HSE06 (VASP, on a learned potential's structure, cutoff ev: 600, fock grid: Normal) predicts that an elementary silicon diffusion step along the O–Si⁴⁺–O linkage in model A of the Si(110)–SiO$_2$ boundary with -0.1% applied strain (around site 12, Si–O–Si = 131° and 129°) has an energy of formation relative to the atom in the silicon crystal of 3.92 eV.

r2SCAN (VASP, on a learned potential's structure) gives O hopping along O-Si⁴⁺-O in amorphous SiO2, model D (around 80: Si-O-Si 128° and 124°) an energy of formation relative to the atom in the silicon crystal of 4.18 eV.

HSE06 (CP2K, on relaxed structures) gives Bi hopping along Si⁰-Si²⁺-O at a Si(001)/SiO2 interface, model B (entry 64: Si-Si 2.35 Å, Si-O-Si 160°) an energy of formation relative to the atom in the silicon crystal of 3.71 eV.

PET-MAD (a learned potential) predicts that the As hop along Si(0)-Sn-O (Sn in place of Si(II), Si(001)/SiO$_2$ interface, model A, entry #32, r(Si-Si) = 2.36 Å, θ(Si-O-Si) = 142°) has an energy of formation relative to the atom in the silicon crystal of 0.89 eV.

HSE06 (VASP, on relaxed structures, force limit: 0.015) gives phosphorus migrating across the O–Si(IV)–O unit around site 113 (148° and 147° Si–O–Si bridges) in SiO$_2$ glass with a single oxygen vacancy an energy of formation relative to the atom in the silicon crystal of 3.21 eV.

hybrid DFT (HSE06) predicts that As migration along the Si⁰–Si³⁺–O path at the Si(001)/SiO$_2$ interface (model A, entry 5, Si–Si = 2.33 Å, Si–O–Si = 131°) has an energy of formation relative to the atom in the silicon crystal of 1.80 eV, a reaction energy of the hop of 2.78 eV and a migration barrier of 2.94 eV.

PET-MAD (a learned potential) gives sulfur diffusing across site 12 along the 136° Si³⁺-O-Si⁴⁺ bridge at the SiO$_2$/Si(110) interface (model C) an energy of formation relative to the atom in the silicon crystal of 3.58 eV.

r2SCAN (CP2K, on a learned potential's structure, repeats: 2x1x1) gives sodium diffusion via the Si²⁺–O–Si⁴⁺ bridge (across site 15, ∠Si–O–Si = 142°) in Si(001)/SiO$_2$ interface model A an energy of formation relative to the atom in the silicon crystal of -3.02 eV.

hybrid DFT (HSE06) gives the silicon atom jump along Si(0)-Si(II)-NH (NH substituted for O) at the interface between Si(001) and SiO$_2$ (model A, entry 19, with Si-Si distance 2.35 Å and Si-O-Si angle 139°) an energy of formation relative to the atom in the silicon crystal of 4.04 eV, a reaction energy of the hop of -0.680 eV and a migration barrier of 1.16 eV.

hybrid DFT (HSE06) gives the Si⁰→Si²⁺→O migration step of Ge in the Si(001)/SiO$_2$ interface structure (entry 7 of model A, with Si–Si = 2.40 Å and ∠(Si–O–Si) = 136°) an energy of formation relative to the atom in the silicon crystal of 3.15 eV.

PET-MAD (a learned potential) predicts that H migration along O-Si⁴⁺-O at the Si(001)/SiO$_2$ interface under +1.0% strain (model A, around site 20, Si-O-Si angles 144° and 132°) has an energy of formation relative to the atom in the silicon crystal of -0.21 eV.